compound	symmetry	system	method	total spin moment per cell [μ_B]	largest local spin magnetic moment μ_spin [μ_B]
MnRbFrF6	F-43m	V_Fr⁰ defect, simulation box of 36 atoms	r2SCAN+rVV10	11	2.412